First-principles data

[rev-vdW-DF2] dissociation of adsorbed HCHO into adsorbed CH₂ and O on the Hf/N-terminated HfN(100) surface (remark: not checked against measurements): reaction energy (each species adsorbed separately) = -0.05 eV
[RPBE//rev-vdW-DF2] Si(CH₃)₂(OC(CH₃)(CHC(CH₃)(O)))* → acac* + Si(CH₃)₂* on Cu(111), acac: acetylacetonate (remark: not checked against measurements): reaction energy (each species adsorbed separately) = 0.64 eV
[RPBE//rev-vdW-DF2] step in which adsorbed Co(CH₂CHCH₂)(CO)₃ and adsorbed O react to give adsorbed Co(CO)₃ and adsorbed CH₂CHCH₂O on Co(0001) (remark: this method puts whole depositions too far uphill; a ligand is bound by another atom than usual): reaction energy (each species adsorbed separately) = 0.27 eV
[HSE06-D3(BJ)//r²SCAN+rVV10] fluorinated m-ZrO₂(1̄11), F areal density 18.0 × 10¹⁴ cm⁻², ligand transfer F* + SiCl4 → Cl* + SiFCl3, which hands Cl to a top Zr atom (originally bonded to 5 F and 3 O; already with 1 Cl in place of as many F), periodic surface cell, 1.33 nm² in area (remark: not checked against measurements; the product has a lower form; the starting surface has a lower form; the surface is metastable, as it has a lower form): reaction energy (from the separated reactants to the separated products) = 1.00 eV, desorption energy of the gaseous product = 0.99 eV
[rev-vdW-DF2 on r²SCAN+rVV10 geometries] hydrogenated amorphous Si network (H₁₂Si₁₀₈) in which 10% of the atoms are H, reaction Si-H + NH3 → Si-NH2 + H2 of one molecule with one Si-H bond, single Si–H bond (1.5 Å) chosen for a low TS energy, attacked Si with neighbours H at 1.50, Si at 2.32, Si at 2.36, Si at 2.37 Å, leaving H with 1 Si neighbours (remark: the same calculation in r2SCAN+rVV10 missed its lab check on reaction energies; a learned potential made the glass; some cells of the glass have a lower form): reaction energy (from the free gas and the empty glass, with the by-product removed to the gas, negative if favourable) = -0.35 eV
[r²SCAN+rVV10] Si(100)-(2×1), with one F on each dimer atom, etch step (*Ge)2(*SiF)SiF + F(g) → Si-F-Si, with the radical bridging the two atoms whose bond has parted (F• breaking the Si-Si dimer bond; Ge in place of two of the site's Si neighbours), 1.18 nm² cell (remark: not checked against measurements; its electronic state is in doubt): reaction energy (from the separated reactants to the product) = -3.81 eV
[rev-vdW-DF2] loss of one H atom from adsorbed CH₃CH(CH₂)OH to the Pt(111) surface, leaving CH₃C(CH₂)OH* and H* (remark: not checked against measurements): reaction energy (each species adsorbed separately) = -0.37 eV
[rev-vdW-DF2//r²SCAN+rVV10] Si₃N₄ (amorphous, surface F: 4.3 nm⁻², surface NH: 4.3 nm⁻²), etch step (*N)2(*NH)SiF + HF(g) + HF(g) → (*N)(*NH)SiF2 + *NH + HF(g) (HF breaking the Si-N back bond (to *N), with a second HF as the proton's relay), cleavage of the 1.80 Å bond of the Si initially coordinated by F at 1.59 Å and N at 1.69, 1.80 and 1.84 Å, cell area 1.16 nm² (remark: not checked against measurements; a ligand bridges two atoms, which the equation doesn't show; its edge-sharing tetrahedra may be unusually reactive; one patch of a glass that a learned potential made; one site of one small amorphous model; the surface is metastable, as it has a lower form): reaction energy (from the separated reactants to the separated products) = -0.08 eV
[RPBE//rev-vdW-DF2] loss of one H atom from adsorbed CH₃CH(CH₃)NCCH₃ to the surface, forming CH₃C(CH₃)NCCH₃* and H*, on Al-terminated NiAl(100) (remark: not checked against measurements): reaction energy (each species adsorbed separately) = 0.48 eV
[HSE06-D3(BJ)//r²SCAN+rVV10] α-cristobalite SiO₂(101) with 4.9 single Si-OH groups per nm², reaction O-SiH2(NHtBu)* + OH → O-SiH(NHtBu)(OH)* + H (ligand's substitution by a radical; following O-H* + SiH2(NHtBu)2 → O-SiH2(NHtBu)* + tBuNH2; the grafted Si is bonded to one O of the surface), slab model with a 1.63 nm² lateral cell (remark: not checked against measurements): reaction energy (from the separated reactants to the separated products, at the best site found) = -1.92 eV
[r²SCAN+rVV10] hydroxylated α-Al2O3(0001), with 15.3 bridging OH per nm², reaction O-AlBr2* + H2O → O-AlBr(OH)* + HBr (co-reactant's ligand exchange; following O-H* + AlBr3 → O-AlBr2* + HBr; the grafted Al is bonded to one O and two OH of the surface), 1.37 nm² cell (remark: not checked against measurements; other bonds change too): reaction energy (from the separated reactants to the separated products) = 0.20 eV, reaction energy (from the separated reactants to the adsorbed products, before desorption) = -0.52 eV, desorption energy of the gaseous product = 0.72 eV
[rev-vdW-DF2//r²SCAN+rVV10] ScF3(100) at its fivefold site, ligand transfer F* + Sn(acac)2 → acac* + SnF(acac), which hands acac to a top Sc atom (originally bonded to 5 F), 1.62 nm² cell (remark: not checked against measurements; the product has a lower form): reaction energy (from the separated reactants to the separated products) = 0.35 eV, desorption energy of the gaseous product = 1.84 eV